{"compound": "amorphous phase of In-Ga-Zn-O with 2:1:3 cation stoichiometry", "system": "H atom (of a hydroxyl; nearest O at 0.994 and 1.72 Å; its O has In at 2.15 Å (which has 6 O), In at 2.17 Å (5 O), In at 2.40 Å (6 O)) at interstitial H (charge +1; as a hydroxyl; nearest metals In at 2.6 Å, Ga at 2.6 Å, In at 2.7 Å, In at 3.1 Å and In at 3.2 Å)", "method": "HSE06 on r2SCAN geometries", "remark": "such values missed their lab check, which had only other elements; a learned potential made the glass; includes a lasting rearrangement of the glass", "²H C_Q [MHz]": 0.207, "η (EFG)": 0.06}